* Ho$_{3}$NbO$_{7}$ in P-1, #2: r2SCAN electron effective mass 2.30 m_0
* F$_{5}$K$_{2}$Mn in C2/c, #15: r²SCAN+U electron effective mass 12.00 m_0
* Br$_{6}$LiU in C2/c, #15: r²SCAN+rVV10 electron effective mass 26.00 m_0
* MnBPO4(OH)2 in P3221: r²SCAN+U electron effective mass 0.56 m_0
* CdZn4Se5 in P3m1: r2SCAN electron effective mass 0.14 m_0
* F$_{2}$H$_{3}$K$_{3}$O$_{8}$S$_{2}$ in C2, #5: r2SCAN electron effective mass 0.56 m_0
* Ce$_{2}$CuS$_{4}$Tl in Cmcm, #63: r2SCAN electron effective mass 1.30 m_0
* C$_{4}$Fe$_{3}$O$_{12}$Sr in R3, #146: r²SCAN+U electron effective mass 8.80 m_0
* CdSe$_{2}$Zn in Pmn2$_{1}$, #31: r²SCAN+rVV10 electron effective mass 0.12 m_0
* Na$_{4}$PbSe$_{6}$Si$_{2}$ in C2, #5: r²SCAN+rVV10 electron effective mass 0.59 m_0
* Cl$_{3}$HgTi in P-1, #2: r²SCAN+U+rVV10 electron effective mass 12.00 m_0
* AgCl$_{4}$HgLi in Imma, #74: r2SCAN electron effective mass 0.40 m_0